formula  space group  system  functional  remark  result
Rb2InBiI6  R3  -  mTASK  -  electron effective mass m* 0.24 m_0
CoFe3Mn4Ni4Pd4  P2/m, monoclinic  -  PET-OMat-S (machine-learned potential)  -  bulk modulus B_0 102 GPa
Al3In2RhY3  P-62m, hexagonal  -  PBEsol  -  bulk modulus B_0 86 GPa
B4CrW3(0 1 0) surface  Imm2, orthorhombic  thickness t = 7.7 Å  PET-OMat-S (machine-learned potential)  -  surface energy σ 3.44 J/m²
InSbTe2  R3m, rhombohedral  arsenic atom occupying a tellurium lattice site (site 1 of 2), 1-in-14 replacement  PET-OMAD-S (machine-learned potential)  -  substitution energy 0.22 eV
AgZn4  C2/m  neutral Ag vacancy, 30-atom cell, Zn-rich  r²SCAN+D4  doubtful: it includes the strain energy of another functional's geometry  defect formation enthalpy ΔH_f 0.57 eV
RhAsS  Pca21  (010) surface, 17.3 Å film  HISS  -  EA 4.51 eV
AgScSe2(10-10) surface  P-3m1, trigonal  thickness t = 10.0 Å  LDA  -  EA 4.87 eV
PtPd  P-6m2  (11-20) surface, 12.2 Å film  PBEsol  doubtful  density of states N(E) averaged over approximately E_F ± 0.2 eV 2.004 states/eV per atom
Cr3Si-type PtTi3  -  iridium atom occupying a platinum lattice site, 1-in-8 replacement  r²SCAN+D3(BJ)+SOC  -  substitution energy 0.31 eV
HfNi2Si2  P4/nmm, tetragonal  neutral hafnium monovacancy, 40-atom host supercell  HISS  -  density of states N(E) averaged over approximately E_F ± 0.4 eV 0.352 states/eV per atom
AsNiSc2(0 1 0) surface  Amm2, orthorhombic  thickness t = 9.1 Å  PBEsol  -  density of states N(E) averaged over approximately E_F ± 0.2 eV 1.008 states/eV per atom